Calculations on B1 lithium chloride with r²SCAN yield a bulk modulus of 36 GPa. In the lab, LiCl (Fm-3m) shows a bulk modulus of 29.8 GPa (rocksalt, 298 K, isothermal, from compiled compressibilities).
Calculations on a (0001)-oriented surface of geikielite (magnesium titanium trioxide) (4.6 Å slab) with GGA-PBEsol yield an electron affinity of 1.50 eV.